DFT results

IrPt2CuAl2 in P-4m2 was studied in MACE-MPA-0 (machine-learned potential), where its formation energy per atom equals -0.3 eV/atom.

Within DFT (r2SCAN), monoclinic MgCdZn4O6 in Cm, monoclinic is found to have a formation energy per atom of -1.8 eV/atom.

Within DFT (PBEsol), trigonal IrCo2Si6 in P-3m1, trigonal is found to have a formation energy per atom of -0.6 eV/atom.

monoclinic NbW in P2_1/m, monoclinic was studied in TPSS (remark: doubtful: it includes the strain energy of another functional's geometry), where its formation energy per atom equals 0.0 eV/atom.

Within DFT (r2SCAN), HfZrTi2Se8 in Pmm2 (remark: doubtful: it includes the strain energy of another functional's geometry) is found to have a formation energy per atom of -1.0 eV/atom.

In the lab, MoN (phase not stated) shows a formation enthalpy of -17 kcal/mol. Within MS2, WC-type MoN in P-6m2 is found to have a formation energy per atom of -0.3 eV/atom.

Within DFT-LDA, SnCdSeTe in R3m is found to have a formation energy per atom of -0.3 eV/atom.

Within DFT (r2SCAN), monoclinic K3TaNb2O9 in Cm, monoclinic (remark: doubtful: it includes the strain energy of another functional's geometry) is found to have a formation energy per atom of -2.9 eV/atom.

hexagonal TaTiN2 in P-6, hexagonal was studied in DFT (PBEsol), where its formation energy per atom equals -1.5 eV/atom.

Hf2NbN3 in Cmcm was studied in DFT (r2SCAN), where its formation energy per atom equals -1.7 eV/atom.

Within DFT (PBE), hexagonal Sm3Co7C2 in P6_3/mmc, hexagonal is found to have a formation energy per atom of -0.1 eV/atom.

Within DFT (PBE), orthorhombic In2GaSbAs2 in Imm2, orthorhombic is found to have a formation energy per atom of -0.2 eV/atom.